Simulation summary

According to HSE06, Yb2PI (space group R-3m, #166) has a calculated direct gap Eg^dir of 1.10 eV, a bandgap calculated with spin–orbit coupling (SOC) of 0.46 eV and a calculated min. direct gap (incl. SOC) of 0.60 eV. At the HSE06 level, Nd3Si2S8Br (space group C2/c, #15) (remark: 4f levels left out) shows a calculated direct gap Eg^dir of 3.66 eV. At the HSE06 level, PdN2O6 (space group P21/c, #14) shows a calculated direct gap Eg^dir of 3.54 eV and a bandgap calculated with spin–orbit coupling (SOC) of 3.53 eV. At the HSE06 level, PbSr2BaBr8 (space group Pmmm, #47) shows a calculated direct gap Eg^dir of 4.66 eV, a bandgap calculated with spin–orbit coupling (SOC) of 3.76 eV and a calculated min. direct gap (incl. SOC) of 3.85 eV. At the HSE06 level, Ca3Bi2 (space group R-3c) shows a calculated direct gap Eg^dir of 1.24 eV, a bandgap calculated with spin–orbit coupling (SOC) of 0.91 eV and a calculated min. direct gap (incl. SOC) of 0.91 eV. At the GW (G0W0@r²SCAN) level, MnS2O6F2 (space group P-3, #147) shows a calculated direct gap Eg^dir of 7.88 eV, a bandgap calculated with spin–orbit coupling (SOC) of 7.81 eV, a QP renormalization factor Z_VBM of 0.79 and a QP renormalization factor Z_CBM of 0.87. At the HSE06 level, Sb2S3 (space group C2/m) shows a calculated direct gap Eg^dir of 1.76 eV, a bandgap calculated with spin–orbit coupling (SOC) of 1.71 eV and a calculated min. direct gap (incl. SOC) of 1.71 eV. In experiments on Sb2S3 (Pnma), the smallest direct gap is 1.72 eV (single crystal, direct, optical absorption). In experiments on Sb2S3 (orthorhombic, Pnma), the band gap is 1.7 eV (300 K). According to HSE06, RhHgCsF6 (space group P312, #149) has a calculated direct gap Eg^dir of 3.65 eV, a bandgap calculated with spin–orbit coupling (SOC) of 3.43 eV and a calculated min. direct gap (incl. SOC) of 3.54 eV.